Simulation summary

the reaction SiH2OC(CH3)(CHC(CH3)(O))* → SiHOC(CH3)(CHC(CH3)(O))* + H* on Si-terminated CoSi2(111) | harmonic transition-state theory on RPBE//rev-vdW-DF2 (remark: no saddle, as the path falls straight to the products) | log10 of the forward rate constant in s⁻¹ (200 °C) 13.0 | log10 of the forward rate constant in s⁻¹ (300 °C) 13.1 | log10 of the forward rate constant in s⁻¹ (400 °C) 13.1 | log10 of the backward rate constant in s⁻¹ (300 °C, per site at unit coverages) 9.7
*Ti(NH)F2 → *TiNF2 + *H on the N/Ti-terminated TiN(100) facet | harmonic transition-state theory on rev-vdW-DF2 (remark: this method missed its lab check on barriers) | log10 of the forward rate constant in s⁻¹ (200 °C) 0.3 | log10 of the forward rate constant in s⁻¹ (300 °C) 2.3 | log10 of the forward rate constant in s⁻¹ (400 °C) 3.7 | log10 of the backward rate constant in s⁻¹ (300 °C, per site at unit coverages) 8.7
the reaction H2* → 2 H* on Ni/Si-terminated NiSi(111) precovered with 2.6 Si per nm², 1.16 nm² cell | harmonic transition-state theory on rev-vdW-DF2 (remark: this method missed its lab check on clean surfaces' barriers) | log10 of the forward rate constant in s⁻¹ (200 °C) 4.7 | log10 of the forward rate constant in s⁻¹ (300 °C) 5.4 | log10 of the forward rate constant in s⁻¹ (400 °C) 5.9 | log10 of the backward rate constant in s⁻¹ (300 °C, per site at unit coverages) 3.9 | log10 of the reaction probability per collision from the gas (300 °C) -5.5
CH2CHCCH2(ads) → CH2CHCCH(ads) + H(ads) on the Rh(211) surface | harmonic transition-state theory on r2SCAN+rVV10//rev-vdW-DF2 (remark: the same calculation in rev-vdW-DF2 missed its lab check on barriers; the slab's lower magnetic state isn't used) | log10 of the forward rate constant in s⁻¹ (200 °C) 11.4 | log10 of the forward rate constant in s⁻¹ (300 °C) 11.7 | log10 of the forward rate constant in s⁻¹ (400 °C) 11.9 | log10 of the backward rate constant in s⁻¹ (300 °C, per site at unit coverages) 5.2
Mo(110) surface reaction step MoO2Br2(s) + AlH3(s) → AlH3Br(s) + MoO2Br(s), with (s) denoting an adsorbed surface species | harmonic transition-state theory on rev-vdW-DF2 (remark: this method missed its lab check on barriers; the path may rise further; only an estimate, as no saddle converged) | log10 of the forward rate constant in s⁻¹ (200 °C, per site at unit coverages) 3.6 | log10 of the forward rate constant in s⁻¹ (300 °C, per site at unit coverages) 5.1 | log10 of the forward rate constant in s⁻¹ (400 °C, per site at unit coverages) 6.1
reaction Ti(C6H6)2* → Ti(C6H6)* + C6H6* on Si-terminated C54-TiSi2(111) precovered with 17.6 Si per nm², lateral cell area: 1.82 nm² | harmonic transition-state theory on RPBE//rev-vdW-DF2 (remark: the layer is metastable; DFT didn't follow the whole path; the reactant is unbound in this method, so this means little) | log10 of the forward rate constant in s⁻¹ (200 °C) 7.3 | log10 of the forward rate constant in s⁻¹ (300 °C) 8.5 | log10 of the forward rate constant in s⁻¹ (400 °C) 9.3
*AlClI3 → *AlClI2 + *I on the Al/Ni-terminated NiAl(110) facet | harmonic transition-state theory on rev-vdW-DF2 (remark: this method missed its lab check on barriers; an adsorbate has partly split; the saddle has no imaginary mode on a rigid slab) | log10 of the forward rate constant in s⁻¹ (200 °C) 12.3 | log10 of the forward rate constant in s⁻¹ (300 °C) 12.3 | log10 of the forward rate constant in s⁻¹ (400 °C) 12.3
the reaction Al(CH3)3* → Al(CH3)2* + CH3* on Ru(0001) precovered with 13.8 Al per nm², 1.02 nm² cell | harmonic transition-state theory on RPBE//rev-vdW-DF2 (remark: an adsorbed state may be short-lived; the surface itself rearranges; may be too fast, as any rise to the separated fragments isn't counted; the reactant is unbound in this method, so this means little) | log10 of the forward rate constant in s⁻¹ (200 °C) 11.7 | log10 of the forward rate constant in s⁻¹ (300 °C) 11.9 | log10 of the forward rate constant in s⁻¹ (400 °C) 12.1